{"formula": "gaseous SnMe3(OiPr)⁻", "case": "doublet, anion of: isopropoxotrimethyltin", "xc": "ωB97X-D3(BJ)", "remark": "the ion is at best metastable", "Hirshfeld charge on Sn [e]": 0.30, "least positive Hirshfeld group charge among the methyl ligands [e]": -0.30, "Hirshfeld charge per methyl ligand (most positive value) [e]": -0.25, "Hirshfeld charge q(OiPr) [e]": -0.50, "Hirshfeld spin population on the Sn atom": 0.53, "minimum Hirshfeld spin population on a single methyl ligand": 0.02}
{"formula": "gaseous SnF2Br2", "case": "name: dibromodifluorotin", "xc": "ωB97X-D3(BJ)", "Hirshfeld charge on Sn [e]": 0.67, "charge on each fluorine atom by Hirshfeld partitioning [e]": -0.27, "charge on each bromine atom by Hirshfeld partitioning [e]": -0.07}
{"formula": "gaseous SnH(NMe2)", "case": "name: (dimethylamido)hydridotin", "xc": "ωB97X-D3(BJ)", "Hirshfeld charge on Sn [e]": 0.29, "net Hirshfeld charge on the single-atom hydrogen ligand of the central tin [e]": -0.14, "partial charge of the N(CH₃)₂ ligand by Hirshfeld partitioning [e]": -0.15}
{"formula": "gaseous SnEt2", "case": "name: diethyltin", "xc": "ωB97X-D3(BJ)", "Hirshfeld charge on Sn [e]": 0.32, "charge per ethyl group (Hirshfeld) [e]": -0.16}
{"formula": "gaseous SnCl3(OPh)", "case": "name: trichloro(phenoxo)tin", "xc": "ωB97X-D3(BJ)", "Hirshfeld charge on Sn [e]": 0.63, "charge on each chlorine atom by Hirshfeld partitioning [e]": -0.15, "Hirshfeld charge on the phenoxo ligand [e]": -0.20}
{"formula": "gaseous SnMeI⁺", "case": "doublet, cation of: iodo(methyl)tin", "xc": "ωB97X-D3(BJ)", "Hirshfeld charge on Sn [e]": 0.73, "Hirshfeld charge of the methyl ligand [e]": 0.13, "Hirshfeld charge on I [e]": 0.14, "Hirshfeld spin population on the Sn atom": 0.51, "CH3 spin population (Hirshfeld)": 0.29, "Hirshfeld spin population on the I atom": 0.20}
{"formula": "gaseous SnMe3(NHMe)⁻", "case": "doublet, anion of: trimethyl(methylamido)tin", "xc": "ωB97X-D3(BJ)", "remark": "the ion is at best metastable", "Hirshfeld charge on Sn [e]": 0.24, "least positive Hirshfeld group charge among the methyl ligands [e]": -0.32, "Hirshfeld charge per methyl ligand (most positive value) [e]": -0.26, "Hirshfeld charge on the methylamido ligand [e]": -0.40, "Hirshfeld spin population on the Sn atom": 0.49, "minimum Hirshfeld spin population on a single methyl ligand": 0.02}
{"formula": "gaseous SnMe2(NH2)2⁺", "case": "doublet, cation of: diamidodimethyltin", "xc": "ωB97X-D3(BJ)", "Hirshfeld charge on Sn [e]": 0.74, "sum of Hirshfeld atomic charges within each CH3 ligand [e]": 0.03, "stockholder (Hirshfeld) charge on each amido group [e]": 0.10, "Hirshfeld spin population on the Sn atom": 0.01, "Hirshfeld fragment spin population per methyl ligand": 0, "Hirshfeld spin population per amido ligand": 0.49}
{"formula": "gaseous SnH2F⁺", "case": "singlet, cation of: fluorodihydridotin", "xc": "ωB97X-D3(BJ)", "Hirshfeld charge on Sn [e]": 1.11, "charge on each hydrogen atom by Hirshfeld partitioning [e]": 0.05, "Hirshfeld charge on F [e]": -0.21}
{"formula": "gaseous SnF3⁺", "case": "singlet, cation of: tin trifluoride", "xc": "ωB97X-D3(BJ)", "Hirshfeld charge on Sn [e]": 1.40, "charge on each fluorine atom by Hirshfeld partitioning [e]": -0.13}
{"formula": "gaseous SnMeF3⁻", "case": "doublet, anion of: trifluoro(methyl)tin", "xc": "ωB97X-D3(BJ)", "Hirshfeld charge on Sn [e]": 0.39, "Hirshfeld charge of the methyl ligand [e]": -0.19, "lowest F Hirshfeld atomic charge [e]": -0.41, "maximum Hirshfeld atomic charge q_max(F) [e]": -0.37, "Hirshfeld spin population on the Sn atom": 0.63, "CH3 spin population (Hirshfeld)": 0.11}
{"formula": "gaseous SnH3(SMe)⁻", "case": "doublet, anion of: trihydrido(methanethiolato)tin", "xc": "ωB97X-D3(BJ)", "Hirshfeld charge on Sn [e]": -0.03, "algebraically smallest Hirshfeld (stockholder) charge on one hydrogen atom bound solely to the central tin [e]": -0.19, "most positive charge from Hirshfeld population analysis for a terminal hydrogen attached to the tin centre [e]": -0.15, "Hirshfeld charge on the methanethiolato ligand [e]": -0.47, "Hirshfeld spin population on the Sn atom": 0.51, "lowest net Hirshfeld spin on a single-atom hydrogen ligand of the tin center": 0.02}